Simulation summary

4H-silicon carbide, Fe(Si) center, 4H polytype, charge 0, spin 2, on the hexagonal site of Si, about Cs symmetry | PBEsol on HSE06 geometries | total net spin on carbon atoms: 0.59 electrons | total net spin on iron atoms: 3.07 electrons | total net spin on silicon atoms: 0.34 electrons